Computed values

| Formula | Space group | System | Theory | Remark | Fraction of the mode's kinetic energy on one N atom 1.79 Å from the defect Si atom | Kinetic energy distribution (KED) fraction for the Si atom in the defect | Fraction of the mode's kinetic energy on a nearby N atom (largest contribution among 3 such atoms) | Mode kinetic energy fraction on the 2nd-largest contributor of 3 nearby N atoms | Mode kinetic energy fraction on the 3rd-largest contributor of 3 nearby N atoms |
|---|---|---|---|---|---|---|---|---|---|
| wurtzite GaN | P63mc | Cd on Ga's site next to Si on Ga's site, charge 0, C1 symmetry, local vibrational mode: the 4th highest of 10 found about its light atoms, mainly a stretch of N-Si | DFT-r2SCAN | the defect has a further local mode, which wasn't calculated; may lie within the host's longitudinal optical band | 0.44 | 0.14 | 0.04 | 0.03 | 0.02 |